{"formula": "ScGa2AlO6", "sg": "C2/c", "case": "(001) surface, 10.3 Å film", "xc": "r2SCAN", "VBM depth below vacuum [eV]": 6.78}
{"formula": "Mn3Co4Si", "sg": "I4/mmm", "case": "Ge substituting for Si, 1 in 4", "xc": "r2SCAN", "DOS within ~0.4 eV of EF [states/eV per atom]": 0.577, "spin polarization near the Fermi level [%]": 64.08, "total magnetization of the cell [Bohr magnetons]": 52.01, "maximum atom-resolved spin moment [Bohr magnetons]": 3.228}
{"formula": "hexagonal baria(10-10) surface", "sg": "P63/mmc", "case": "d_slab = 11.7 Å", "measured": "BaO (Fm-3m): electron affinity = 1 eV (single crystal, approximate value, optical)", "xc": "HSEsol", "electron affinity (EA) [eV]": 0.89}
{"formula": "B11 TiAu", "case": "Rh-for-Au substitution, 1 of 16 replaced", "xc": "PBEsol", "substitution energy E_sub [eV]": -0.04}
{"formula": "triclinic TaWS3Te", "sg": "P1", "case": "neutral Te antisite on the Ta site (6-fold site), 24-atom cell, μi = μi(pure element)", "xc": "rVV10", "defect formation enthalpy ΔHf [eV]": 5.69}
{"formula": "monoclinic Ir2MnTe6(010) surface", "sg": "C2/m", "case": "d_slab = 5.9 Å", "xc": "PET-OMat-S (machine-learned potential)", "γ_surf [J/m²]": 0.78}
{"formula": "CaLa2Pd2", "sg": "P4/mbm", "case": "neutral Ca vacancy, 30-atom cell", "xc": "HSE06", "DOS within ~0.4 eV of EF [states/eV per atom]": 0.674}
{"formula": "MgPbS2", "sg": "C2/m", "xc": "r2SCAN", "mh* (harmonic average over directions) [m₀]": 0.696}
{"formula": "cubic SnSi5N8", "sg": "F-43m", "xc": "SOGGA", "average electron effective mass [m₀]": 0.46}
{"formula": "CaRuRhC2", "sg": "I-4m2", "case": "(100) surface, 3.7 Å film", "xc": "rev-vdW-DF2", "remark": "doubtful", "E_vac − EF [eV]": 5.01}
{"formula": "TiSnS2Se2", "sg": "Imm2", "case": "(110) surface, 15.3 Å film", "xc": "MVS", "theoretical energy gap [eV]": 0.72}
{"formula": "hexagonal Ba3ZrRu2O9", "sg": "P63/mmc", "xc": "r²SCAN+D3(BJ)-ATM", "ΔEf [eV per atom]": -2.60}
{"formula": "rhombohedral HfWTi2C4", "sg": "R-3m", "case": "N-for-C substitution (next to 3 Hf and 3 Ti), 1 of 16 replaced", "xc": "r²SCAN-L", "remark": "doubtful: it includes the strain energy of another functional's geometry", "substitution energy E_sub [eV]": -1.98}
{"formula": "Hf2NiCu3Al2", "sg": "P3m1", "case": "(11-20) surface, 8.3 Å film", "xc": "HSE06", "theoretical energy gap [eV]": 0.00}
{"formula": "monoclinic NbWMo2C2(001) surface", "sg": "P21", "case": "d_slab = 12.1 Å", "xc": "SOGGA", "theoretical energy gap [eV]": 0.00}
{"formula": "orthorhombic AgCNS", "xc": "PBEsol", "average electron effective mass [m₀]": 0.64}